Computed values

When O on C's site next to a vacancy of C in 4H-SiC (P63mc) (on the hexagonal site of C and the quasi-cubic site of C, net spin 1 μB at charge +3 and 0 μB at charge +2) is calculated with HISS (remark: one charge is never the lowest (negative U); the pair isn't bound at some charges; such barriers missed their lab check, and real ones can be far lower), the ΔE_b for hole capture, q = +2 (classical, from potential energy curves along the configuration coordinate) is 0.00 eV and the Marcus hole-capture barrier, q = +2 is 0.00 eV.
We ran LAK on r²SCAN geometries on an In atom (bonded to 5 O and 1 H; to 6 O without the defect; 1.84 Å from the defect) at an O vacancy with one H 2.7 Å away (charge -1; as H on metal; the missing O was bonded to 1 In and 3 Zn; the metals nearest to the vacant site are Zn at 1.6 Å, Zn at 1.8 Å, In at 2.0 Å, Zn at 2.2 Å and Zn at 3.1 Å) in amorphous multicomponent oxide with In, Ga and Zn cations in a mole ratio of 5:1:6 (remark: such values missed their lab check, which had only other elements; a learned potential made the glass; it may ionize in a larger cell; metals trap two of the electrons, and in HSE06 such forms are almost never as stable as charge +1) and found that its ¹¹⁵In NMR quadrupolar coupling parameter C_Q is 115 MHz.
We ran r²SCAN+rVV10 with HSE06 band edges on Mn_Ge in cristobalite-like germanium diselenide (I-42d, No. 122) (with the pure elements as reservoirs) (remark: not checked against measurements) and found that its defect formation enthalpy with the Fermi energy at midgap is -0.27 eV and its lowest-formation-energy charge state at midgap is -1 e.
When the loss of one I atom from adsorbed SiH2I2 to the Mo(110) surface, leaving SiH2I* and I* is calculated with harmonic transition-state theory on optB88-vdW//rev-vdW-DF2 (remark: the same calculation in rev-vdW-DF2 missed its lab check on barriers; it probably has a faster way to split; no saddle, as the path falls straight to the products; a reactant or product has no intact minimum; further bonds break past the saddle), the 300 °C reverse rate constant per site at unit coverages, log10(k/s⁻¹) is -15.9.
We ran HSE06 on Ba on Hf's site next to interstitial H in monoclinic HfO2 (P21/c) (net spin 1 μB at charge 0 and 0 μB at charge -1, in a metastable form at charge -1) (remark: one charge is never the lowest (negative U); such values missed their lab check) and found that its lattice relaxation energy in charge state 0, starting from the relaxed structure of charge state -1 is 1.20 eV, its Huang–Rhys factor for lattice relaxation after the charge-state change -1 → 0, evaluated in charge state 0 is 51, its accepting-mode phonon energy ħΩ for charge state 0, along the 0/-1 configuration coordinate is 19 meV, its lattice relaxation energy in charge state -1, starting from the relaxed structure of charge state 0 is 1.64 eV, its Huang–Rhys factor for lattice relaxation after the charge-state change 0 → -1, evaluated in charge state -1 is 66 and its accepting-mode phonon energy ħΩ for charge state -1, along the 0/-1 configuration coordinate is 22 meV.
We ran DD-PBE0 on HSE06 geometries on Ga_P in GaP (gallium phosphide) (charge 0, spin 1, about C3v symmetry, nucleus: Ga with 1 Ga at 2.35 Å and 3 P at 2.36 to 2.37 Å, 2.35 Å from the atom with the most spin) (remark: the ground state is unsure) and found that its local spin population from Voronoi analysis is 0.004 electrons.
When the reaction Si-O + HBr → Si-Br + H-O of one molecule with one Si-O bond in Si36O75H6 model of amorphous SiO2 with a 1:6 OH-to-Si ratio (at one 1.59 Å bond picked as typical, with the attacked Si bonded to 4 O, and the leaving O to 2 Si at an angle of 172° to the bond) is calculated with rev-vdW-DF2 on r²SCAN+rVV10 geometries (remark: barely checked against measurements; the glass is a bond-switching model; probably about 0.2 eV too low, to judge by coupled cluster on molecules; the attacked bond doesn't fully break), the TS energy (relative to the isolated molecule and bare glass) is 1.55 eV and the transition-state energy above the molecule's lowest state beside the bond is 0.96 eV.
When an O atom (bonded to 4 Zn; 2.69 Å from the defect) at interstitial H (charge -1; as a hydroxyl; nearest metals Zn at 2.4 Å, Zn at 2.6 Å, Zn at 2.7 Å, Zn at 2.7 Å and Zn at 2.7 Å) in amorphous Ga-Zn oxide (Ga:Zn = 1:5) is calculated with r²SCAN (remark: not checked against measurements; a learned potential made the glass; metals trap two of the electrons, and in HSE06 such forms are almost never as stable as charge +1; includes a lasting rearrangement of the glass; without the cell's charged background, about 0.2 eV higher per unit of positive charge; with the core hole its sign may differ), the O 1s XPS binding energy shift (initial-state approximation) referenced to the mean of all O sites in the defect-free film is -0.14 eV and the O 1s binding energy shift in the initial-state approximation, relative to the same atom without the defect is -0.06 eV.
When the band of the O-H stretch of weakly hydrogen-bonded OH bonded to two Zr (one mode per cell) at the reacting site after the step O-H* + HfCl4 → O-HfCl3* + HCl on hydroxylated m-ZrO2(-111) with 4.5 bridging OH/nm² (1.3 nm² cell) is calculated with r²SCAN+rVV10 (remark: not checked against measurements; the product may have lower forms), the per-cell infrared absorption intensity for light polarized normal to the surface is 13 km/mol.
When vacancy-mediated Si diffusion in RuTi (Pm-3m, No. 221) (on Ru's site, paired with a vacancy of Ru) is calculated with RPBE on r²SCAN geometries (remark: the same calculation in r2SCAN missed its lab check; a structure wasn't relaxed in its final electronic state; an upper bound), the extrinsic diffusion activation energy (fixed vacancy concentration) is 3.54 eV.
When Si3H8* + I* → SiH3SiH2SiH2* + HI* at the Si-terminated (10-12) facet of NbSi2 with 5.2 I per nm² already preadsorbed (1.53 nm² cell) is calculated with optB88-vdW//rev-vdW-DF2 (remark: the same calculation in rev-vdW-DF2 missed its lab check on clean surfaces' barriers; an adsorbed state may be short-lived; the barrier may be too high, as the path starts above the reactants' lowest state; the surface itself rearranges), the E_a relative to separately adsorbed reactants is 2.00 eV.
When the aqueous oxidation of the Si-H bond of Si-H on the dimer of a nine-atom cage cut from Si(100) and capped with H (a cluster model of silicon) by peracetic acid (3 further explicit waters, etchant at 1 mol/L, one-step oxidation) is calculated with ωB97M-V/SMD//B3LYP-D4 (remark: this method missed its lab check), the log10 of the Eyring rate constant per bond (s⁻¹) at 25 °C and 1 M etchant is -10.9 and the log_10 of the second-order transition-state theory rate constant per bond in M⁻¹ s⁻¹ (25 °C, dilute limit) is -10.9.
We ran HSE06 on Re_Al in Al7BN8 (Cm, No. 8) (an ordered alloy, on the 4b site with 4 N neighbours at a mean 1.90 Å, with the pure elements as reservoirs) (remark: a hybrid suits this metal reservoir poorly; not checked against measurements) and found that its E_f(q = 0, E_F = E_VBM) is 6.44 eV, its E_f(q = -1, E_F = E_VBM) is 9.85 eV, its E_f(q = -2, E_F = E_VBM) is 14.10 eV and its E_f(q = -3, E_F = E_VBM) is 19.05 eV.
We ran PBEsol on Zn and Zr co-doped wurtzite GaN (8.33% and 8.33% of cation sites, respectively) ((0001) film at 0% biaxial strain, one quasi-random Ga40Zn4Zr4N48 cell, lowest unconstrained path found for polarization reversal in 48 formula units) (remark: not checked against measurements) and found that its polarization reversal barrier is 96.5 meV per formula unit.
We ran optB88-vdW//rev-vdW-DF2 on the reaction SiBrCl3* → SiCl3* + Br* on Si-terminated ZrSi2(021) (axes c < a < b) (remark: not checked against measurements) and found that its Δ_rE for separately adsorbed species is -1.74 eV.
We ran rev-vdW-DF2 on the band of the Ru-C stretch of CH bonded to two C and Ru (mixed with the skeletal bend at CH bonded to two C and Ru; the higher in wavenumber of 2 such; one mode per cell) at the reacting site after the step Ru(chd)(CO)3 → Ru(chd)(CO)2* + CO (chd = 1,3-cyclohexadiene) on hydroxyl-covered (0001) face of alpha-Al2O3 with 15.3 bridged OH groups/nm² (1.4 nm² cell) (remark: not checked against measurements; the product may have lower forms; less sure, as it couples to atoms that were held) and found that its per-cell infrared absorption intensity for light polarized normal to the surface is 0.3 km/mol.